Calculations on a 4-atom In cluster on Si(100)-(2×1), with one H on each dimer atom (lowest form found, unreacted with the surface) with rev-vdW-DF2 (remark: the same calculation in r2SCAN+rVV10 missed its lab check; rests on an intact structure that is metastable against reacting with the surface; the flat form isn't level) yield a binding energy per atom relative to isolated adatoms (positive = bound) of 0.42 eV, a binding energy of one atom to the rest of the adsorbed cluster, relative to an isolated adatom (positive if bound) of 0.68 eV, an average energy per atom needed to remove all atoms of the cluster from the surface to vacuum as free atoms of 1.51 eV and a fragmentation energy, N → 2 + 2 atoms, both fragments adsorbed of 0.74 eV. With RPBE, we obtain for Al_6 on TiN(111) whose next N layer is fully replaced by NH (lowest-lying isomer found, unreacted with the support) (remark: the same calculation in r2SCAN+rVV10 missed its lab check; an idealized termination) a binding energy per atom relative to isolated adatoms (positive = bound) of -0.19 eV, a binding energy of one atom to the rest of the adsorbed cluster, relative to an isolated adatom (positive if bound) of -0.44 eV, a ΔE per atom relative to bulk metal of 0.52 eV, an average energy per atom needed to remove all atoms of the cluster from the surface to vacuum as free atoms of 2.64 eV, a fragmentation energy, N → 4 + 2 atoms, both fragments adsorbed of -0.45 eV and a fragmentation energy, N → 3 + 3 atoms, both fragments adsorbed of 0.02 eV. Calculations on an adsorbed Ni 4-mer on O-modified Ru(0001) (2×2 adlayer, θ = 1/4, hcp threefold sites) (lowest-lying isomer found, unreacted with the support) with r2SCAN+rVV10 (remark: this method missed its lab check; rests on an intact structure that is metastable against reacting with the surface; the program warned about an electronic state; the slab's magnetism may be an artefact) yield a binding energy per atom relative to isolated adatoms (positive = bound) of 0.63 eV, a binding energy of one atom to the rest of the adsorbed cluster, relative to an isolated adatom (positive if bound) of 0.79 eV, a ΔE per atom relative to bulk metal of 0.76 eV, an average energy per atom needed to remove all atoms of the cluster from the surface to vacuum as free atoms of 4.09 eV and a fragmentation energy, N → 2 + 2 atoms, both fragments adsorbed of 1.39 eV. With DFT-PBEsol, we obtain for ruthenium cluster (n = 2) on a bare WC(0001) substrate with an tungsten-terminated surface (lowest-lying isomer found, unreacted with the support) (remark: the same calculation in r2SCAN+rVV10 missed its lab check) a binding energy per atom relative to isolated adatoms (positive = bound) of 0.11 eV, a binding energy of one atom to the rest of the adsorbed cluster, relative to an isolated adatom (positive if bound) of 0.21 eV, a ΔE per atom relative to bulk metal of 0.64 eV and an average energy per atom needed to remove all atoms of the cluster from the surface to vacuum as free atoms of 7.13 eV. Calculations on a 5-atom copper nucleus on the surface of monolayer WS₂ (lowest-lying isomer found, unreacted with the support) with DFT-PBEsol (remark: the same calculation in r2SCAN+rVV10 missed its lab check) yield a binding energy per atom relative to isolated adatoms (positive = bound) of 0.93 eV, a binding energy of one atom to the rest of the adsorbed cluster, relative to an isolated adatom (positive if bound) of 1.42 eV, a ΔE per atom relative to bulk metal of 1.63 eV, an average energy per atom needed to remove all atoms of the cluster from the surface to vacuum as free atoms of 2.44 eV and a fragmentation energy, N → 3 + 2 atoms, both fragments adsorbed of 1.88 eV. Calculations on a 6-atom aluminum nucleus on the surface of monolayer MoS₂ (lowest-lying isomer found, unreacted with the support) with rev-vdW-DF2 (remark: the same calculation in r2SCAN+rVV10 missed its lab check; a larger cell may hold a lower, longer shape) yield a binding energy per atom relative to isolated adatoms (positive = bound) of 0.71 eV, a binding energy of one atom to the rest of the adsorbed cluster, relative to an isolated adatom (positive if bound) of 1.35 eV, a ΔE per atom relative to bulk metal of 1.12 eV, an average energy per atom needed to remove all atoms of the cluster from the surface to vacuum as free atoms of 2.23 eV, a fragmentation energy, N → 4 + 2 atoms, both fragments adsorbed of 1.65 eV and a fragmentation energy, N → 3 + 3 atoms, both fragments adsorbed of 2.39 eV. Calculations on Ni_3 supported on hydroxylated α-Al₂O₃ (0001) with 15.3 bridging OH/nm² (lowest-lying isomer found, unreacted with the support) with rev-vdW-DF2 (remark: the same calculation in r2SCAN+rVV10 missed its lab check) yield a binding energy per atom relative to isolated adatoms (positive = bound) of 1.08 eV and a ΔE per atom relative to bulk metal of 2.48 eV. Calculations on a 2-atom platinum nucleus on the surface of monolayer WSe₂ (lowest-lying isomer found, unreacted with the support) with DFT-PBEsol (remark: the same calculation in r2SCAN+rVV10 missed its lab check; the flat form isn't level) yield a binding energy per atom relative to isolated adatoms (positive = bound) of 0.13 eV, a binding energy of one atom to the rest of the adsorbed cluster, relative to an isolated adatom (positive if bound) of 0.26 eV and a ΔE per atom relative to bulk metal of 3.11 eV. With DFT-PBEsol, we obtain for a 4-atom Cu cluster on the bare GaN(101̄0) surface (lowest-lying isomer found, unreacted with the support) (remark: the same calculation in r2SCAN+rVV10 missed its lab check; the flat form isn't level) a binding energy per atom relative to isolated adatoms (positive = bound) of 0.69 eV, a binding energy of one atom to the rest of the adsorbed cluster, relative to an isolated adatom (positive if bound) of 0.82 eV, a ΔE per atom relative to bulk metal of 1.00 eV, an average energy per atom needed to remove all atoms of the cluster from the surface to vacuum as free atoms of 3.08 eV and a fragmentation energy, N → 2 + 2 atoms, both fragments adsorbed of 1.03 eV. Calculations on the Co_6 cluster on a 1T-HfS₂ monolayer (lowest-lying isomer found, unreacted with the support) with DFT-PBEsol (remark: the same calculation in r2SCAN+rVV10 missed its lab check; a larger cell may hold a lower, longer shape; rests on an intact structure that is metastable against reacting with the surface; the program warned about an electronic state; the flat form isn't level) yield a binding energy per atom relative to isolated adatoms (positive = bound) of -0.25 eV, a binding energy of one atom to the rest of the adsorbed cluster, relative to an isolated adatom (positive if bound) of -1.03 eV, a ΔE per atom relative to bulk metal of 1.21 eV, an average energy per atom needed to remove all atoms of the cluster from the surface to vacuum as free atoms of 4.61 eV, a fragmentation energy, N → 4 + 2 atoms, both fragments adsorbed of -0.78 eV and a fragmentation energy, N → 3 + 3 atoms, both fragments adsorbed of -1.44 eV. With r2SCAN+rVV10, we obtain for a 3-atom Ir cluster on β-Si3N4(0001) with 6.0 Si-H and 6.0 NH per nm² (lowest energy found, reactions with the surface allowed) (remark: this method missed its lab check; it reacts with the surface, and a lower structure may well be missing) a binding energy per atom relative to isolated adatoms (positive = bound) of 1.46 eV, a ΔE per atom relative to bulk metal of 2.04 eV and an average energy per atom needed to remove all atoms of the cluster from the surface to vacuum as free atoms of 5.54 eV. Calculations on Ta_3/θ-TaN(0001) with 1 ML NH occupying the next N sites (lowest energy found, reactions with the surface allowed) with DFT-PBEsol (remark: the same calculation in r2SCAN+rVV10 missed its lab check; it reacts with the surface, and a lower structure may well be missing; an idealized termination) yield a binding energy per atom relative to isolated adatoms (positive = bound) of -0.09 eV, a ΔE per atom relative to bulk metal of 0.07 eV and an average energy per atom needed to remove all atoms of the cluster from the surface to vacuum as free atoms of 8.86 eV. Calculations on a 6-atom iridium nucleus on the surface of monolayer MoTe₂ (lowest-lying isomer found, unreacted with the support) with HSE06+D3(BJ)//r2SCAN+rVV10 (remark: the same calculation in r2SCAN+rVV10 missed its lab check; rests on an intact structure that is metastable against reacting with the surface; the program warned about an electronic state) yield a binding energy per atom relative to isolated adatoms (positive = bound) of 1.16 eV, an average energy per atom needed to remove all atoms of the cluster from the surface to vacuum as free atoms of 4.58 eV and a fragmentation energy, N → 4 + 2 atoms, both fragments adsorbed of 2.52 eV. With r2SCAN+rVV10, we obtain for molybdenum cluster containing 6 atoms, supported on rhodium(111) (lowest-lying isomer found, unreacted with the support) (remark: this method missed its lab check; the program warned about an electronic state; the slab's magnetism may be an artefact) a binding energy per atom relative to isolated adatoms (positive = bound) of 0.45 eV, a binding energy of one atom to the rest of the adsorbed cluster, relative to an isolated adatom (positive if bound) of 0.59 eV, a ΔE per atom relative to bulk metal of 1.01 eV, an average energy per atom needed to remove all atoms of the cluster from the surface to vacuum as free atoms of 4.98 eV and a fragmentation energy, N → 3 + 3 atoms, both fragments adsorbed of 0.70 eV. With RPBE, we obtain for a 4-atom In cluster on bare NiSi(010), in the setting Pnma, whose b is the shortest axis (lowest-lying isomer found, unreacted with the support) (remark: the same calculation in r2SCAN+rVV10 missed its lab check; a larger cell may hold a lower, longer shape; the thin slab distorts; the surface is metastable, as it has a lower form) a binding energy per atom relative to isolated adatoms (positive = bound) of -0.15 eV, a binding energy of one atom to the rest of the adsorbed cluster, relative to an isolated adatom (positive if bound) of -0.38 eV, an average energy per atom needed to remove all atoms of the cluster from the surface to vacuum as free atoms of 2.47 eV and a fragmentation energy, N → 2 + 2 atoms, both fragments adsorbed of -0.34 eV. With rev-vdW-DF2, we obtain for 2-atom Sb cluster on α-cristobalite SiO₂(101) with 4.9 F per 100 Å² (lowest-lying isomer found, unreacted with the support) (remark: the same calculation in r2SCAN+rVV10 missed its lab check) a binding energy per atom relative to isolated adatoms (positive = bound) of 1.62 eV, a binding energy of one atom to the rest of the adsorbed cluster, relative to an isolated adatom (positive if bound) of 3.23 eV and an average energy per atom needed to remove all atoms of the cluster from the surface to vacuum as free atoms of 1.78 eV. With DFT-PBEsol, we obtain for a 4-atom Au cluster on bare β-Mo2N(001) (lowest form found, unreacted with the surface) (remark: the same calculation in r2SCAN+rVV10 missed its lab check) a binding energy per atom relative to isolated adatoms (positive = bound) of -0.10 eV, a binding energy of one atom to the rest of the adsorbed cluster, relative to an isolated adatom (positive if bound) of 0.21 eV, a ΔE per atom relative to bulk metal of -0.14 eV, an average energy per atom needed to remove all atoms of the cluster from the surface to vacuum as free atoms of 3.88 eV and a fragmentation energy, N → 2 + 2 atoms, both fragments adsorbed of 3.21 eV. With DFT-PBEsol, we obtain for a 4-atom Cu cluster on Ta(110) (lowest form found, unreacted with the surface) (remark: the same calculation in r2SCAN+rVV10 missed its lab check) a binding energy per atom relative to isolated adatoms (positive = bound) of 0.12 eV, a binding energy of one atom to the rest of the adsorbed cluster, relative to an isolated adatom (positive if bound) of 0.16 eV, a ΔE per atom relative to bulk metal of -0.03 eV, an average energy per atom needed to remove all atoms of the cluster from the surface to vacuum as free atoms of 4.11 eV and a fragmentation energy, N → 2 + 2 atoms, both fragments adsorbed of 0.20 eV. With RPBE, we obtain for gold cluster containing 5 atoms, supported on tungsten(110) (lowest-lying isomer found, unreacted with the support) (remark: the same calculation in r2SCAN+rVV10 missed its lab check) a binding energy per atom relative to isolated adatoms (positive = bound) of -0.07 eV, a ΔE per atom relative to bulk metal of -0.66 eV, an average energy per atom needed to remove all atoms of the cluster from the surface to vacuum as free atoms of 3.12 eV and a fragmentation energy, N → 3 + 2 atoms, both fragments adsorbed of -0.12 eV. With r2SCAN+rVV10, we obtain for a 4-atom Pd cluster on Cu(111) (lowest form found, unreacted with the surface) (remark: this method missed its lab check; a larger cell may hold a lower, longer shape) a binding energy per atom relative to isolated adatoms (positive = bound) of 0.38 eV, a binding energy of one atom to the rest of the adsorbed cluster, relative to an isolated adatom (positive if bound) of 0.61 eV, an average energy per atom needed to remove all atoms of the cluster from the surface to vacuum as free atoms of 3.93 eV and a fragmentation energy, N → 2 + 2 atoms, both fragments adsorbed of 0.79 eV. Calculations on a 2-atom Ir cluster on chlorinated monoclinic HfO2(-111), with 2.3 terminal Cl and 6.9 bridging Cl per nm² (lowest form found, including any reaction with the surface) with r2SCAN+rVV10 (remark: this method missed its lab check; may include a change of the surface itself; it reacts with the surface, and a lower structure may well be missing) yield a binding energy per atom relative to isolated adatoms (positive = bound) of 0.56 eV, a ΔE per atom relative to bulk metal of 2.94 eV and an average energy per atom needed to remove all atoms of the cluster from the surface to vacuum as free atoms of 4.64 eV. Calculations on a 3-atom Ir cluster on Mo(110), with half a layer of O in threefold hollows (2×1) (lowest form found, including any reaction with the surface) with DFT-PBEsol (remark: the same calculation in r2SCAN+rVV10 missed its lab check; may include a change of the surface itself; it reacts with the surface, and a lower structure may well be missing) yield a binding energy per atom relative to isolated adatoms (positive = bound) of 1.04 eV, a ΔE per atom relative to bulk metal of 0.70 eV and an average energy per atom needed to remove all atoms of the cluster from the surface to vacuum as free atoms of 7.68 eV. With r2SCAN+rVV10, we obtain for a 3-atom Ru cluster on bare wurtzite ZnO(10-10) (lowest form found, unreacted with the surface) (remark: this method missed its lab check; rests on an intact structure that is metastable against reacting with the surface; the flat form isn't level) a binding energy per atom relative to isolated adatoms (positive = bound) of 1.48 eV and a binding energy of one atom to the rest of the adsorbed cluster, relative to an isolated adatom (positive if bound) of 2.27 eV. Calculations on Mg_3 cluster on graphene (lowest-lying isomer found, unreacted with the support) with rev-vdW-DF2 (remark: the same calculation in r2SCAN+rVV10 missed its lab check) yield a binding energy per atom relative to isolated adatoms (positive = bound) of 0.07 eV, a binding energy of one atom to the rest of the adsorbed cluster, relative to an isolated adatom (positive if bound) of 0.15 eV, a ΔE per atom relative to bulk metal of 1.15 eV and an average energy per atom needed to remove all atoms of the cluster from the surface to vacuum as free atoms of 0.22 eV.